{"formula": "zinc-blende InAs", "sg": "F-43m", "case": "Nb on In's site", "xc": "DD-RSH-CAM", "remark": "this method missed its lab check on levels", "zero phonon line (hole capture at charge 0) [eV]": 0.33, "relaxation energy (hole capture at charge 0) [eV]": 0.12, "mean phonon energy (hole capture at charge 0) [meV]": 24, "lower bound on the Huang Rhys factor (hole capture at charge 0)": 5.1, "classical barrier to nonradiative capture (hole capture at charge 0) [eV]": 0.08, "emission peak if radiative (hole capture at charge 0) [eV]": 0.20}
{"formula": "Ga-Zn-O in the amorphous phase (Ga:Zn at. ratio 5:1)", "case": "hydroxyl's O at interstitial H (charge -1; with two electrons trapped on metals)", "xc": "HSE06 ΔSCF on r2SCAN geometries", "remark": "a learned potential made the glass; some sites may ionize in a larger cell; some sites include a lasting rearrangement of the glass; most sites are probably less stable than at charge +1", "scatter (1σ) of the core-level O 1s binding-energy shift (over 8 sites) [eV]": 0.75}
{"formula": "gaseous Zn(NEtMe)2", "case": "name: bis(ethylmethylamido)zinc", "xc": "ωB97M-V//ωB97X-D3(BJ)", "N 2p share of the orbital emptied by vertical ionization [%]": 75, "H 1s share of the orbital emptied by vertical ionization [%]": 18, "root-mean-square radius of the orbital emptied by vertical ionization [Å]": 1.5}
{"formula": "clean RuAl(110)", "case": "surface Ru atom (bonded to H, 6 Al and 4 Ru; 0.1 Å above the adsorbate-free surface's top heavy atom; one of 2 alike) beside reacted SiH3(NiPr2) (split into C6H15NSi (on Al and Ru) and 2 × H (on Ru)), coverage 1.00 per nm²", "xc": "PBEsol ΔSCF on r2SCAN+rVV10 geometries", "remark": "its lab check passed, but had no case like this; its calibration, in a metal, may not carry over; other products may be lower", "core-level Ru 3d5/2 binding energy (from the Fermi level, calibrated to one measured line) [eV]": 278.69}